PBEsol on r²SCAN geometries gives dissolved Mg in Zr (space group P63/mmc) (remark: the same calculation in r2SCAN missed its lab check on differences between solutes) an equilibrium vacancy-mechanism diffusion activation energy Q, measured from its lowest-energy site of 2.82 eV.